an isolated pair of neutral Ti and Re atoms (lowest electronic state found, head-on collision, by centre-of-mass energy) was studied in scalar-relativistic r2SCAN (remark: not checked against measurements), where its r_min(E = 300 eV) equals 0.838 angstrom, its r_min(E = 1000 eV) equals 0.625 angstrom and its r_min(E = 3000 eV) equals 0.4474 angstrom.

the vanadium–technetium neutral-atom pair in isolation (lowest electronic state found, head-on collision, by centre-of-mass energy) was studied in scalar-relativistic Hartree-Fock (remark: not checked against measurements), where its r_min(E = 10 eV) equals 1.502 angstrom, its r_min(E = 30 eV) equals 1.243 angstrom, its r_min(E = 100 eV) equals 1.003 angstrom, its r_min(E = 300 eV) equals 0.798 angstrom, its r_min(E = 1000 eV) equals 0.589 angstrom and its r_min(E = 3000 eV) equals 0.4065 angstrom.

Within scalar-relativistic MP2, the cobalt–bismuth neutral-atom pair in isolation (lowest electronic state found, head-on collision, by centre-of-mass energy) (remark: not checked against measurements; lacks spin-orbit coupling, which matters here; less sure, as one determinant describes the pair poorly; far from CCSD(T), as second order isn't enough) is found to have a r_min(E = 30 eV) of 1.399 angstrom.

Within scalar-relativistic LDA, the gallium–selenium neutral-atom pair in isolation (lowest electronic state found, head-on collision, by centre-of-mass energy) (remark: not checked against measurements) is found to have a r_min(E = 1000 eV) of 0.587 angstrom and a r_min(E = 3000 eV) of 0.4088 angstrom.

the calcium–mercury neutral-atom pair in isolation (lowest electronic state found, head-on collision, by centre-of-mass energy) was studied in scalar-relativistic LDA (remark: not checked against measurements), where its r_min(E = 1000 eV) equals 0.637 angstrom and its r_min(E = 3000 eV) equals 0.4492 angstrom.

Within scalar-relativistic r2SCAN, a homonuclear pair of neutral arsenic atoms in isolation (lowest electronic state found, head-on collision, by centre-of-mass energy) (remark: not checked against measurements) is found to have a r_min(E = 1000 eV) of 0.595 angstrom and a r_min(E = 3000 eV) of 0.4143 angstrom.

Within scalar-relativistic CCSD(T), the nitrogen–osmium neutral-atom pair in isolation (lowest electronic state found, head-on collision, by centre-of-mass energy) (remark: not checked against measurements) is found to have a r_min(E = 300 eV) of 0.663 angstrom, a r_min(E = 1000 eV) of 0.4635 angstrom and a r_min(E = 3000 eV) of 0.3129 angstrom.

the selenium–niobium neutral-atom pair in isolation (lowest electronic state found, head-on collision, by centre-of-mass energy) was studied in scalar-relativistic LDA (remark: not checked against measurements), where its r_min(E = 1000 eV) equals 0.623 angstrom and its r_min(E = 3000 eV) equals 0.4473 angstrom.